MgHfN2 (R-3m) / r2SCAN / binding energy per atom relative to free atoms (SOC included): 5.99 eV atom⁻¹
chalcopyrite magnesium germanium phosphide, Mg on the Ge site (Mg_{Ge}) / HSE06 (remark: further charges may be stable) / charge-state transition level (-/2-) referenced to the VBM: 0.61 eV / charge-state transition level (-/2-) under the CBM: 1.50 eV
ordered Mg0.5Zn0.5Ir2Ga(100) surface (P4/mmm), Ir2ZnGa-terminated, with MgIr2Ga beneath / r2SCAN / workfunction: 4.97 eV
GaSe2 (P-1) / r2SCAN+rVV10 / layer thickness between outermost atomic planes: 3.20 Å / d_interlayer (bulk): 5.48 Å / shortest interatomic distance between layers: 3.53 Å
V2MoFe(110) surface (Fm-3m), V2MoFe-terminated, with V2MoFe beneath / r2SCAN / workfunction: 4.57 eV
YSc3O6(111) surface (Ia-3), terminated by 3 O, with 6 O beneath, from the bulk band edges / r2SCAN / EA: 2.26 eV
MgIn2SnAs4 (I-42m), substitutional vanadium on the Sn site / r2SCAN+rVV10 with HSE06 band edges / charge-state transition level (+/0) referenced to the VBM: 0.17 eV / charge-state transition level (+/0) under the CBM: 0.74 eV / charge-state transition level (0/-) referenced to the VBM: 0.53 eV / charge-state transition level (0/-) under the CBM: 0.39 eV
silver monofluorophosphate (C2/c), substitutional Fe on the Ag site (Fe_{Ag}), 4e (0, 0.03, 0.25) / r2SCAN with HSE06 band edges (remark: further charges may be stable) / number of unpaired electrons (q = +1): 4
palladium iodate (Pbca), Pd self-interstitial (Pd_{i}) / r2SCAN+rVV10 with HSE06 band edges / zero-phonon transition energy for hole capture by the q = 0 defect: 1.61 eV / Franck–Condon shift for hole capture at charge 0: 0.71 eV / ⟨ħω⟩ (h⁺ capture, initial q = 0): 29 meV / lower bound on the HR factor for hole capture at charge 0: 24.3 / classical hole capture barrier (q = 0): 0.29 eV / PL band maximum ħω_max for radiative capture of a VBM hole in charge state 0: 0.90 eV
ScRe2O6(001) surface (P2_1/c), O-terminated, with O and Re beneath / r2SCAN / workfunction: 4.36 eV
KAlTe2 (I4/mcm), (101) surface, ending in Te over KAl, from the bulk band edges / HSE06 / ionization energy: 5.31 eV
Y3ScO6 (R-3), substitutional Er on the Y site (Er_{Y}), in the growth environment that most promotes this defect / r2SCAN with HSE06 band edges (remark: further charges may be stable) / formation energy (charge 0, Fermi level at VBM): 0.09 eV
Mg2GeO4 (Fd-3m), (100) surface, ending in half a plane of Mg2O4 over Ge / r2SCAN / outward displacement of the outermost O atoms relative to the slab centre: 0.14 Å / outward displacement of the outermost Mg atoms relative to the slab centre: -0.44 Å
GdNixFe1−xO3 (x = 0.25) (Pnma), random solid solution / r2SCAN+U / ΔH_mix: 14.2 meV atom⁻¹ / regular-solution coefficient of the mixing energy: 0.380 eV per shared site / crystallographic density D_x: 7.62 g/cm3 / unit-cell volume increase over the Vegard value: 0.3 %
thorium nitride bromide (P4/nmm), substitutional Mn on the Th site (Mn_{Th}) / r2SCAN+rVV10 with HSE06 band edges (remark: further charges may be stable) / full width at half maximum of the emission band at 300 K for hole capture at charge -2: 0.57 eV
Ta3Cr3C(100) surface (Fd-3m), Ta-terminated, with 2 Cr beneath and, on the other side, terminated by 4 Ta, with Ta beneath / r2SCAN / avg. surface energy γ_s: 3.83 J m-2 / average isotropic surface stress (positive = tensile): 2.8 N/m